| Compound | Space group | Functional | Shortest Be–Be distance [Å] | Shortest Mo–Be distance [Å] | Shortest Ru–Be distance [Å] |
|---|---|---|---|---|---|
| trigonal Mo$_3$RuBe$_8$ | P3m1, trigonal | r²SCAN | 2.16 | 2.55 | 2.56 |